DFT results

Q: What does B3LYP-D4/C-PCM give for the third intermediate in the aqueous cleavage of the Ge-O bond of GeF3-OSiH3 (a cluster model of SiGe's oxide) by F⁻ (3 further explicit waters, etchant at 1 mol/L, associative path; at this point: adduct)?
A: The r(Ge–O_leaving) is 2.032 angstrom.

Q: What does ωB97X-D3(BJ) give for gaseous GeOCl⁻ (singlet, anion of: chlorooxogermanium)?
A: The germanium–oxygen distance is 1.659 angstrom, the germanium–chlorine distance is 2.421 angstrom and the θ(Cl–Ge–O) is 106 degrees.

Task: estimate the B3LYP-D4/C-PCM result for the fourth transition state in the aqueous cleavage of the Ge-O bond of GeCl3-OGeH3 (a cluster model of GeO2) by water (3 further explicit waters, in pure water, associative path; at this point: Ge-O breaks) (remark: the vibrations don't confirm a saddle).
Answer: r(Ge–O_leaving) 2.572 angstrom and imaginary frequency magnitude 9 cm⁻¹

Task: estimate the B3LYP-D4/C-PCM result for the third activated complex of the reaction in which HCl splits the germanium–oxygen bond of GeCl(OH)2-OGeH3 (a cluster mimicking GeO2) in aqueous solution (3 further explicit waters, etchant at 1 mol/L, its parts already together, associative path; at this point: Ge-O breaks).
Answer: r(Ge–O_leaving) 2.480 angstrom and imaginary frequency magnitude 89 cm⁻¹

Task: estimate the B3LYP-D4/C-PCM result for the intermediate in the aqueous cleavage of the Ge-O bond of GeH2(SiH3)-OH (a cluster model of SiGe) by OH⁻ (3 further explicit waters, etchant at 1 mol/L, associative path; at this point: adduct).
Answer: r(Ge–O_leaving) 2.062 angstrom

Task: estimate the B3LYP-D4/C-PCM result for the second intermediate in the aqueous cleavage of the Ge-O bond of Ge(OH)3-OGeH3 (a cluster model of GeO2) by water (3 further explicit waters, in pure water, associative path; at this point: adduct).
Answer: r(Ge–O_leaving) 1.838 angstrom

Q: What does B3LYP-D4/C-PCM give for the third transition state in the aqueous cleavage of the Ge-O bond of Ge(OH)3-OGe(OH)3 (a cluster model of GeO2) by H2O2 (keeping its O-O bond) (3 further explicit waters, etchant at 1 mol/L, associative path; at this point: Ge-O breaks)?
A: The r(Ge–O_leaving) is 2.439 angstrom and the imaginary frequency magnitude is 68 cm⁻¹.

Q: What does B3LYP-D4/C-PCM give for the second intermediate in the aqueous cleavage of the Ge-O bond of Ge(OH)3-OSiH3 (a cluster model of SiGe's oxide) by two HF (3 further explicit waters, etchant at 1 mol/L, its parts already together, associative path; at this point: adduct)?
A: The r(Ge–O_leaving) is 1.782 angstrom, the d(Ge–F) of the new bond is 1.850 angstrom and the ∠(new ligand–central atom–leaving group) is 93 degrees.

Task: estimate the ωB97X-D3(BJ) result for gaseous GeOBr2⁺ (doublet, cation of: dibromooxogermanium).
Answer: germanium–oxygen distance 1.741 angstrom, centre-to-ligand Ge–Br distance 2.178 angstrom, Br-Ge-Br bond angle 128 degrees and θ(Br–Ge–O) 116 degrees

Task: estimate the B3LYP-D4/C-PCM result for the first intermediate in the aqueous cleavage of the Ge-O bond of Ge(OH)2F-OSiH3 (a cluster model of SiGe's oxide) by H3PO4 (3 further explicit waters, etchant at 1 mol/L, associative path; at this point: adduct).
Answer: r(Ge–O_leaving) 1.806 angstrom

Q: What does B3LYP-D4/C-PCM give for the third intermediate in the aqueous cleavage of the Ge-O bond of GeF3-OGe(OH)3 (a cluster model of GeO2) by F⁻ (3 further explicit waters, etchant at 1 mol/L, associative path; at this point: adduct)?
A: The r(Ge–O_leaving) is 2.042 angstrom.

Task: estimate the B3LYP-D4/C-PCM result for the first transition state in the aqueous cleavage of the Ge-O bond of Ge(OH)3-OGe(OH)3 (a cluster model of GeO2) by HF (3 further explicit waters, etchant at 1 mol/L, associative path; at this point: Ge-F forms).
Answer: r(Ge–O_leaving) 1.778 angstrom, imaginary frequency magnitude 126 cm⁻¹, r(Ge–F, forming) 2.411 angstrom and angle of the bond being formed to the leaving-group bond 82 degrees

Task: estimate the B3LYP-D4/C-PCM result for the INT2 structure on the aqueous-phase pathway for Ge–O scission of Ge(OH)3-OGe(OH)3 (a molecular model of GeO2) by the HF2⁻ anion (3 further explicit waters, etchant at 1 mol/L, associative path; at this point: adduct).
Answer: r(Ge–O_leaving) 1.974 angstrom, d(Ge–F) of the new bond 1.848 angstrom and ∠(new ligand–central atom–leaving group) 179 degrees

Task: estimate the B3LYP-D4/C-PCM result for the first transition state in the aqueous cleavage of the Ge-O bond of GeH3-OH by HF with H3O⁺ (3 further explicit waters, etchant at 1 mol/L, its parts already together, associative path; at this point: Ge-F forms and H transfer).
Answer: r(Ge–O_leaving) 2.018 angstrom, imaginary frequency magnitude 150 cm⁻¹, r(Ge–F, forming) 2.235 angstrom and angle of the bond being formed to the leaving-group bond 175 degrees

Task: estimate the ωB97X-D3(BJ) result for gaseous GeOI2⁺ (doublet, cation of: diiodooxogermanium).
Answer: germanium–oxygen distance 1.743 angstrom, centre-to-ligand Ge–I distance 2.375 angstrom, I-Ge-I bond angle 131 degrees and θ(I–Ge–O) 115 degrees

Q: What does B3LYP-D4/C-PCM give for the third transition state in the aqueous cleavage of the Ge-O bond of Ge(OH)3-OGe(OH)3 (a cluster model of GeO2) by acetic acid (3 further explicit waters, etchant at 1 mol/L, associative path; at this point: Ge-O breaks)?
A: The r(Ge–O_leaving) is 2.470 angstrom and the imaginary frequency magnitude is 59 cm⁻¹.

Q: What does B3LYP-D4/C-PCM give for the first transition state in the aqueous cleavage of the Ge-O bond of GeCl3-OGeH3 (a cluster model of GeO2) by H2O2 (keeping its O-O bond) (3 further explicit waters, etchant at 1 mol/L, associative path; at this point: Ge-O forms)?
A: The r(Ge–O_leaving) is 1.754 angstrom, the imaginary frequency magnitude is 83 cm⁻¹, the r(Ge–O, forming) is 2.494 angstrom and the angle of the bond being formed to the leaving-group bond is 77 degrees.

Task: estimate the B3LYP-D4/C-PCM result for the second intermediate in the aqueous cleavage of the Ge-O bond of Ge(OH)F2-OGe(OH)3 (a cluster model of GeO2) by OH⁻ (3 further explicit waters, etchant at 1 mol/L, associative path; at this point: adduct).
Answer: r(Ge–O_leaving) 1.762 angstrom

Task: estimate the B3LYP-D4/C-PCM result for the second transition state in the aqueous cleavage of the Ge-O bond of GeF3-OSiH3 (a cluster model of SiGe's oxide) by water (3 further explicit waters, in pure water, associative path; at this point: Ge-O forms).
Answer: r(Ge–O_leaving) 1.766 angstrom, imaginary frequency magnitude 62 cm⁻¹, r(Ge–O, forming) 3.078 angstrom and angle of the bond being formed to the leaving-group bond 179 degrees

Task: estimate the B3LYP-D4/C-PCM result for the first intermediate in the aqueous cleavage of the Ge-O bond of Ge(OH)2F-OSiH3 (a cluster model of SiGe's oxide) by F⁻ (3 further explicit waters, etchant at 1 mol/L, associative path; at this point: adduct).
Answer: r(Ge–O_leaving) 1.789 angstrom

Q: What does B3LYP-D4/C-PCM give for the solute GeH2(SiH3)-OH in liquid H2O (before the bond indicated by the dash is attacked)?
A: The r(Ge–O_leaving) is 1.836 angstrom.

Q: What does B3LYP-D4/C-PCM give for TS2 for cleavage of the Ge–O bond of the GeO2 model cluster Ge(OH)F2-OGe(OH)3 by HCl in water (3 further explicit waters, etchant at 1 mol/L, its parts already together, associative path; at this point: Ge-O forms and H transfer)?
A: The r(Ge–O_leaving) is 1.810 angstrom, the imaginary frequency magnitude is 64 cm⁻¹, the r(Ge–O, forming) is 2.829 angstrom and the angle of the bond being formed to the leaving-group bond is 76 degrees.

Q: What does B3LYP-D4/C-PCM give for the first intermediate in the aqueous cleavage of the Ge-O bond of Ge(OH)3-OSiH3 (a cluster model of SiGe's oxide) by HCl (3 further explicit waters, etchant at 1 mol/L, its parts already together, associative path; at this point: adduct)?
A: The r(Ge–O_leaving) is 1.858 angstrom, the d(Ge–Cl) of the new bond is 2.479 angstrom and the ∠(new ligand–central atom–leaving group) is 180 degrees.

Q: What does B3LYP-D4/C-PCM give for intermediate 2 of the aqueous Ge(OH)F2-OGe(OH)3 + HCl reaction (Ge-O bond breaking, cluster model of GeO2) (3 further explicit waters, etchant at 1 mol/L, its parts already together, associative path; at this point: adduct)?
A: The r(Ge–O_leaving) is 1.820 angstrom, the d(Ge–Cl) of the new bond is 2.261 angstrom and the ∠(new ligand–central atom–leaving group) is 97 degrees.

Q: What does ωB97X-D3(BJ) give for gaseous GeOI2⁻ (doublet, anion of: diiodooxogermanium)?
A: The germanium–oxygen distance is 1.664 angstrom, the centre-to-ligand Ge–I distance is 2.644 angstrom, the I-Ge-I bond angle is 103 degrees and the θ(I–Ge–O) is 114 degrees.

Q: What does B3LYP-D4/C-PCM give for the first transition state in the aqueous cleavage of the Ge-O bond of GeH3-OH by HCl (3 further explicit waters, etchant at 1 mol/L, its parts already together, associative path; at this point: Ge-Cl forms and 2 H transfers)?
A: The r(Ge–O_leaving) is 1.879 angstrom, the imaginary frequency magnitude is 515 cm⁻¹, the r(Ge–Cl, forming) is 3.142 angstrom and the angle of the bond being formed to the leaving-group bond is 171 degrees.

Task: estimate the B3LYP-D4/C-PCM result for the third transition state in the aqueous cleavage of the Ge-O bond of Ge(OH)3-OSiH3 (a cluster model of SiGe's oxide) by HF with H3O⁺ (3 further explicit waters, etchant at 1 mol/L, its parts already together, associative path; at this point: Ge-O breaks).
Answer: r(Ge–O_leaving) 2.701 angstrom and imaginary frequency magnitude 56 cm⁻¹

Q: What does B3LYP-D4/C-PCM give for the third transition state in the aqueous cleavage of the Ge-O bond of Ge(OH)3-OSi(OH)3 (a cluster model of SiGe's oxide) by H2O2 (keeping its O-O bond) (3 further explicit waters, etchant at 1 mol/L, associative path; at this point: Ge-O breaks)?
A: The r(Ge–O_leaving) is 2.333 angstrom and the imaginary frequency magnitude is 63 cm⁻¹.

Task: estimate the B3LYP-D4/C-PCM result for the third intermediate in the aqueous cleavage of the Ge-O bond of GeF3-OSiH3 (a cluster model of SiGe's oxide) by water (3 further explicit waters, in pure water, associative path; at this point: adduct).
Answer: r(Ge–O_leaving) 2.031 angstrom

Task: estimate the B3LYP-D4/C-PCM result for the third intermediate in the aqueous cleavage of the Ge-O bond of GeCl2(OH)-OGeH3 (a cluster model of GeO2) by OH⁻ (3 further explicit waters, etchant at 1 mol/L, associative path; at this point: adduct).
Answer: r(Ge–O_leaving) 2.060 angstrom

Task: estimate the B3LYP-D4/C-PCM result for the fourth transition state in the aqueous cleavage of the Ge-O bond of GeF3-OGe(OH)3 (a cluster model of GeO2) by HCl (3 further explicit waters, etchant at 1 mol/L, its parts already together, associative path; at this point: H transfer).
Answer: r(Ge–O_leaving) 2.045 angstrom and imaginary frequency magnitude 504 cm⁻¹

Task: estimate the B3LYP-D4/C-PCM result for the first intermediate in the aqueous cleavage of the Ge-O bond of GeF3-OSiH3 (a cluster model of SiGe's oxide) by F⁻ (3 further explicit waters, etchant at 1 mol/L, associative path; at this point: adduct).
Answer: r(Ge–O_leaving) 1.796 angstrom